DFT results

crystal  space group  case  method  remark  result
chalcopyrite silver thioaluminate  -  -  r2SCAN meta-GGA  -  average linear TEC at T = 1000 K 7.9 ×10⁻⁶ K⁻¹; average linear TEC at T = 1300 K 8.0 ×10⁻⁶ K⁻¹
D019 WIr3  P63/mmc  W 4f XPS peak, reference: tungsten, in space group 229  r2SCAN meta-GGA  -  binding energy E_B (E_F = 0) 32.17 eV; core-level shift 0.77 eV; core-level shift in the initial-state approximation 0.99 eV; screening contribution to the core-level shift -0.22 eV
ordered MgTe0.5S0.5  R3m  n-type carriers  r2SCAN + SOC  -  thermopower at 900 K for a doping level of 1e+18 cm⁻³ -472 uV/K; thermopower at 900 K for a doping level of 1e+19 cm⁻³ -278 uV/K; thermopower at 900 K for a doping level of 1e+20 cm⁻³ -120 uV/K
Bi3O5  P-1  p-type carriers  HSE06 + SOC  -  thermopower at 900 K for a doping level of 1e+18 cm⁻³ 752 uV/K; thermopower at 900 K for a doping level of 1e+19 cm⁻³ 553 uV/K; thermopower at 900 K for a doping level of 1e+20 cm⁻³ 355 uV/K; thermopower at 900 K for a doping level of 1e+21 cm⁻³ 154 uV/K
Ag2AlAsS4  P1  -  r2SCAN meta-GGA  signs depend on the cell's orientation  electro-optic tensor element r32 3.62 pm/V; electro-optic tensor element r43 3.53 pm/V; electro-optic tensor element r53 2.72 pm/V; electro-optic tensor element r51 2.15 pm/V; electro-optic tensor element r61 -1.86 pm/V; electro-optic tensor element r42 -1.62 pm/V
α-plumbous oxide  P4/nmm  at 600 kelvin  r2SCAN+rVV10  -  median heat-carrier speed in the least thermally conductive direction 0.95 km s⁻¹; median lifetime of phonons carrying heat along the worst-conducting direction 15 ps
ordered Cd0.75Zn0.25Se  P-43m  -  r2SCAN+rVV10  -  mass-specific heat capacity at 300 K 0.267 J/g·K
BaIn2(P2O7)2  C2/c  -  r2SCAN meta-GGA  -  square root of the a-axis mean-square displacement of P at 298 K 0.071 angstrom; u_rms(P) along b at 298 K 0.079 angstrom; root-mean-square displacement of phosphorus along the c axis at 298 K 0.078 angstrom; square root of the a-axis mean-square displacement of O at 298 K 0.102 angstrom; u_rms(O) along b at 298 K 0.102 angstrom; root-mean-square displacement of oxygen along the c axis at 298 K 0.108 angstrom
Ba2Sn  Pnma  at 300 kelvin  r2SCAN meta-GGA  -  frequency at 50% cumulative lattice thermal conductivity 25 cm⁻¹; frequency at 90% cumulative lattice thermal conductivity 78 cm⁻¹
FeMo3S4  P-1  -  r2SCAN meta-GGA  -  highest lattice vibrational frequency 410 cm⁻¹; zone-center wavenumber ν_LO of the highest longitudinal mode 410 cm⁻¹; average phonon wavenumber 249 cm⁻¹; first-moment Debye temperature 477 K; largest gap in the vibrational density of states (VDOS) 11 cm⁻¹; ZPVE 46.2 meV/atom
LiYS2  R-3m  -  r2SCAN meta-GGA  -  strongest IR peak position 198 cm⁻¹; IR intensity of the most intense mode 1482 km/mol; total IR intensity 2337 km/mol; highest polar longitudinal optical phonon frequency 361 cm⁻¹
Sr3Cu2Sc2O5S2  I4/mmm  -  r2SCAN meta-GGA  without LO-TO splitting  highest-frequency Γ mode without LO–TO splitting 745 cm⁻¹